Simulation summary

cubic aluminum antimonide (F-43m), sheared along [11-2] on (111), cell otherwise free to relax / r²SCAN / shortest Al–Sb bond length at peak stress among bonds present in the unstrained crystal 2.66 Å / length of the longest original Al–Sb bond at the stress maximum 2.74 Å